First-principles data

With PBEsol, we obtain for a NiPt2(001) slab in I41/amd (17.1 Å thick layer) a work function of 5.50 eV. With HSE06, we obtain for a ScS(11-20) slab in P63/mmc (7.2 Å thick layer) a work function of 2.85 eV. Calculations on a Co2Fe(10-10) slab in P-3m1 (10.2 Å thick layer) with PBEsol yield a work function of 4.48 eV. Calculations on a PdZr2Si2(100) slab in Immm (7.6 Å thick layer) with r2SCAN yield a work function of 3.84 eV. Calculations on the (010) surface of IrCoNiAl3 in Amm2 (6.2 Å film) with PBEsol yield a work function of 4.97 eV. Calculations on a MoVNb2(110) slab in Fm-3m (4.5 Å thick layer) with GAM yield a work function of 4.29 eV. With r²SCAN+SOC, we obtain for the (010) surface of Cu2SnTe3 in Imm2 (12.9 Å film) a work function of 4.52 eV. Calculations on an In2PdLa2(010) slab in C2/m (4.0 Å thick layer) with r2SCAN yield a work function of 3.33 eV.